amorphous In-Zn-O with In:Zn = 2:1, O atom (bonded to 3 In and 1 Zn; 1.65 Å from the defect) at interstitial H (charge -1; as a hydroxyl; nearest metals In at 2.4 Å, In at 2.5 Å, Zn at 2.6 Å, In at 2.7 Å and In at 2.8 Å) by HSE06 on r²SCAN geometries (remark: such values missed their lab check; a learned potential made the glass; it may ionize in a larger cell; metals trap two of the electrons, and in HSE06 such forms are almost never as stable as charge +1; includes a lasting rearrangement of the glass) => quadrupole coupling C_Q of ¹⁷O -2.87 MHz
amorphous Ga-Zn-O with Ga:Zn = 2:1, O atom (bonded to 2 Ga and 1 Zn; 3.86 Å from the defect) at an O vacancy (charge +2; the missing O was bonded to 2 Ga and 1 Zn; nearest metals Ga at 2.1 Å, Zn at 2.1 Å, Ga at 2.5 Å, Zn at 2.8 Å and Ga at 3.1 Å) by DFT-r2SCAN (remark: such values missed their lab check; a learned potential made the glass; includes a lasting rearrangement of the glass) => quadrupole coupling C_Q of ¹⁷O 5.35 MHz, field-gradient asymmetry η 0.27
amorphous In-Ga-O with In:Ga = 1:2, O atom (bonded to 1 In and 2 Ga; 3.93 Å from the defect) at an O vacancy holding one H (charge -1; as H on metal; the missing O was bonded to 3 Ga; nearest metals Ga at 1.6 Å, Ga at 2.1 Å, Ga at 2.9 Å, In at 3.1 Å and In at 3.4 Å) by DFT-r2SCAN (remark: such values missed their lab check; a learned potential made the glass; metals trap two of the electrons, and in HSE06 such forms are almost never as stable as charge +1; includes a lasting rearrangement of the glass) => quadrupole coupling C_Q of ¹⁷O 4.89 MHz, field-gradient asymmetry η 0.19
amorphous Ga-Zn-O with Ga:Zn = 1:2, O atom (bonded to 1 Ga and 3 Zn at 1.84 to 2.14 Å), defect-free, quenched sample 7 by HSE06 on r²SCAN geometries (remark: such values missed their lab check; a learned potential made the glass; the sign means little, as η is near 1) => quadrupole coupling C_Q of ¹⁷O 3.90 MHz
amorphous InGaZnO4, O atom (bonded to 3 Ga; 2.48 Å from the defect) at an O vacancy holding one H (charge -1; as H on metal; the missing O was bonded to 1 In, 2 Ga and 1 Zn; nearest metals Ga at 1.5 Å, Zn at 1.7 Å, In at 2.4 Å, Ga at 2.5 Å and Ga at 2.9 Å) by DFT-r2SCAN (remark: such values missed their lab check; a learned potential made the glass; it may ionize in a larger cell; metals trap two of the electrons, and in HSE06 such forms are almost never as stable as charge +1) => quadrupole coupling C_Q of ¹⁷O 5.16 MHz, field-gradient asymmetry η 0.13
amorphous In-Ga-Zn oxide (In:Ga:Zn = 1:2:1), O atom (bonded to 1 In, 2 Ga and 1 Zn; to 1 In and 2 Ga without the defect; 3.71 Å from the defect) at interstitial H (charge +1; as a hydroxyl; nearest metals Zn at 2.4 Å, Ga at 2.5 Å, In at 2.7 Å, Zn at 2.8 Å and Zn at 2.9 Å) by LAK on r²SCAN geometries (remark: such values missed their lab check; a learned potential made the glass; the sign means little, as η is near 1) => quadrupole coupling C_Q of ¹⁷O 2.52 MHz
amorphous In-Ga oxide (In:Ga = 1:5), O atom (bonded to 3 Ga; 3.29 Å from the defect) at an O vacancy holding one H (charge -1; as H on metal; the missing O was bonded to 3 Ga; nearest metals Ga at 1.8 Å, Ga at 1.8 Å, Ga at 2.0 Å, Ga at 3.3 Å and Ga at 3.6 Å) by DFT-r2SCAN (remark: such values missed their lab check; a learned potential made the glass; metals trap two of the electrons, and in HSE06 such forms are almost never as stable as charge +1) => quadrupole coupling C_Q of ¹⁷O 4.21 MHz, field-gradient asymmetry η 0.29
amorphous 3:1:1 indium-gallium-zinc oxide, O atom (bonded to 1 In and 1 Ga at 1.81 to 2.04 Å), defect-free, quenched sample 8 by DFT-r2SCAN (remark: such values missed their lab check; a learned potential made the glass) => quadrupole coupling C_Q of ¹⁷O 5.10 MHz, field-gradient asymmetry η 0.32